Calculated properties

At the PBEsol level, orthorhombic La4PdPt3P2As2O4 (Fmm2, no. 42) (remark: doubtful: the cell and its end members may not have kept one structure) shows a mixing enthalpy with respect to P4mm La2Pd2PAsO2 and P4mm La2Pt2PAsO2 of -5.319 meV per atom.